Simulation summary

O4SiSn (space group I-4); DFT (PBE); calculated Eg: 3.20 eV